DFT results

According to MACE-MPA-0+D3(BJ) (machine-learned potential), BaAg2SiS3Se in Cmm2 has a volume of 23 Å³/atom.

At the BEEF-vdW level, TiHfTaSe6 in P3m1 shows an energy of formation of -1.0 eV/atom.